crystal  symmetry  system  method  remark  result
Al2CaB2O7  No. 155  -  HISS  -  calculated max. energy gap near EF 7.426 eV; calculated electronic gap between occupied and empty levels 7.426 eV
NaCd2InS4  I-42m  neutral In-on-Na antisite, 32-atom cell  TASK  -  calculated max. energy gap near EF 1.661 eV; calculated electronic gap between occupied and empty levels 0.772 eV
ordered Mg0.5Cd0.25Hg0.25Te  No. 38  Bi_Te (next to 1 Cd, 1 Hg and 2 Mg), 1/16 substitution  DD-RSH-CAM  doubtful: a missing or small moment may come from starting with too little spin, or none  calculated max. energy gap near EF 1.100 eV; calculated electronic gap between occupied and empty levels 0.000 eV; net magnetic moment of the simulation cell (spin only) 0.000 μB; largest local spin magnetic moment μ_spin 0.000 μB
Cu2As2O7  C2/c  N substituting for O (site 1 of 4), 1 in 28  r2SCAN  not the ground state  calculated max. energy gap near EF 0.563 eV; calculated electronic gap between occupied and empty levels 0.057 eV